DFT results

- β-AlF$_3$: r²SCAN electron effective mass m$_e$* along the a direction 0.59 m_e, electron effective mass along the b axis 0.59 m_e, electron m* (∥ c) 0.59 m_e
- SrAuAl [P4/nmm]: r²SCAN formation enthalpy -0.66 eV atom⁻¹
- La$_2$ScSi$_2$ [P4/mbm]: r²SCAN avg. Bader charge (La) 1.20 e, avg. Bader charge (Sc) 0.91 e, avg. Bader charge (Si) -1.66 e
- C$_{11}$H$_{13}$ClN$_2$O$_2$ [P2$_1$]: r²SCAN+rVV10 formation enthalpy -0.29 eV atom⁻¹
- Rh$_3$Zn$_5$ [Cmmm]: r²SCAN K$_0$ 168 GPa
- LiSr$_2$(CN$_2$)I$_3$ [Fd$\bar{3}$m]: r²SCAN stiffness coefficient c$_{11}$ 64.3 GPa, stiffness coefficient c$_{12}$ 23.0 GPa, stiffness coefficient c$_{44}$ 14.0 GPa
- SrAgPoF [P4/nmm]: r²SCAN shifted to the HSE06 gap calculated offset of the absorption onset above the band gap 0.04 eV, threshold energy for direct absorption of 10 per micrometer 2.55 eV, direct contribution to the absorption coefficient at 589 nm 6.5 per μm, η$_{max}$ of an ideal 0.5 μm thick solar cell (direct transitions only) 31.1 %
- SrAg$_3$Ga [I4mm]: r²SCAN imaginary part of the dielectric constant due to interband transitions at 3 eV 3.2, imaginary part of the dielectric constant due to interband transitions at 5 eV 4.0
- CuTaO$_3$F [P$\bar{1}$]: r²SCAN+U average QTAIM atomic volume of Cu 10.3 Å3, average QTAIM atomic volume of Ta 9.5 Å3, average QTAIM atomic volume of O 14.0 Å3, average QTAIM atomic volume of F 13.0 Å3
- SrAu3Ge3 [P21/m]: r²SCAN electric field gradient V$_{zz}$ at Sr 1.14 ×10²¹ V/m², η$_Q$(Sr) 0.52, magnitude of the Sr quadrupole coupling constant 8.41 MHz, highest Sr NQR frequency 1.37 MHz
- Pd$_6$Cu$_2$Ge [C2/m]: r²SCAN density of electronic states at ε$_F$ 0.39 per eV per atom
- AcRuSiH [P4/nmm]: r²SCAN ρλ product along the least favorable axis 38.4 ×10⁻¹⁶ Ω m²